DFT results

triclinic Si3As2S3 in P-1; r²SCAN+rVV10; net spin moment: 0.00 μB per atom
CuMn2(PO4)3 in P-1; HSE06 hybrid DFT; net spin moment: 0.00 μB per atom
rhombohedral FeMoO3 in R-3; r²SCAN+U; net spin moment: 0.00 μB per atom
Ti2NiGe2 in C2/m; r2SCAN meta-GGA (remark: the magnetic order is undecided); net spin moment: 0.03 μB per atom
ScNiZn3Bi4 in P1; r²SCAN+rVV10; net spin moment: 0.00 μB per atom
triclinic ZrTaV2Se6 in P1; r²SCAN+rVV10; net spin moment: 0.00 μB per atom
orthorhombic CaRh2Se4 in Pnma; r2SCAN meta-GGA; net spin moment: 0.00 μB per atom
monoclinic BiVO3 in Cc; r²SCAN+U; net spin moment: 0.00 μB per atom